{"formula": "bare wurtzite ZnO(10-10)", "case": "reaction TiCl3* → TiCl2* + Cl* (further dissociation; following TiCl4 → TiCl3* + Cl*; the grafted Ti is bonded to two O of the surface), 1.34 nm² cell", "xc": "r2SCAN+rVV10", "TS bond length of the Ti–Cl bond that is cleaved [Å]": 2.66, "ν_i(TS), lower bound [1/cm]": 72}